Computed values

GaAlAsBi in R3m, No. 160
functional: PET-OMAD-S (machine-learned potential)
elastic stiffness coefficient c44: 22.70 GPa

(11-20)-oriented InGaBi2 surface in P3m1, No. 156, 9.2 Å thick film
functional: DFT-PBEsol
mean distance to the closest neighbouring atom: 2.772 Å
film thickness measured between the outermost atomic centers: 7.782 Å
shortest interatomic contact: 2.711 Å